First-principles data

We ran DFT-r2SCAN on the (010) surface of Li3OsO4 (C2/m) (7.2 Å film) (remark: not the ground state) and found that its surface energy γ is 1.15 J/m^2.

When a (110)-oriented surface of cubic MgZrRhIn (F-43m, cubic) (9.3 Å film) is calculated with r²SCAN+SOC, the surface energy γ is 1.48 J/m^2.

When a (100)-oriented surface of monoclinic Pt4CuGa (C2/m, monoclinic) (11.0 Å film) is calculated with DFT-HSE06 (remark: doubtful: it includes the strain energy of another functional's geometry), the surface energy γ is 1.78 J/m^2.

When a (10-11)-oriented surface of rhombohedral Ni6Zn8Ga (R-3, rhombohedral) (11.1 Å film) is calculated with HSE12s (remark: doubtful: it includes the strain energy of another functional's geometry), the surface energy γ is 1.36 J/m^2.

When the (110) surface of CrNi5 (P4/mmm) (3.5 Å film) is calculated with MACE-MPA-0 (machine-learned potential), the surface energy γ is 2.25 J/m^2.

We ran PET-OMAD-S (machine-learned potential) on a (110)-oriented surface of tetragonal TiNb (P4/mmm, tetragonal) (14.5 Å film) and found that its surface energy γ is 1.83 J/m^2.

We ran vdW-DF-cx on a (10-10)-oriented surface of hexagonal Ca2VIr3 (P6_3/mmc, hexagonal) (4.7 Å film) (remark: doubtful: it includes the strain energy of another functional's geometry) and found that its surface energy γ is 2.08 J/m^2.

We ran HSE12 on the (11-20) surface of YScCu2Ga2 (P-3m1) (6.4 Å film) (remark: doubtful: it includes the strain energy of another functional's geometry) and found that its surface energy γ is 1.67 J/m^2.

We ran DFT-r2SCAN on a (100)-oriented surface of orthorhombic Co2Pd6Ni (Fmmm, orthorhombic) (5.7 Å film) and found that its surface energy γ is 1.83 J/m^2.

When the (001) surface of PbO2 (Pnma) (14.1 Å film) is calculated with AM05 (remark: doubtful: it includes the strain energy of another functional's geometry), the surface energy γ is 1.00 J/m^2.

When a (010)-oriented surface of monoclinic Ni3Cu7 (C2/m, monoclinic) (7.1 Å film) is calculated with DFT-HSE06 (remark: doubtful: it includes the strain energy of another functional's geometry), the surface energy γ is 1.67 J/m^2.

When a (11-20)-oriented surface of rhombohedral GdZnPO (R-3m, rhombohedral) (3.9 Å film) is calculated with MACE-MPA-0 (machine-learned potential), the surface energy γ is 0.97 J/m^2.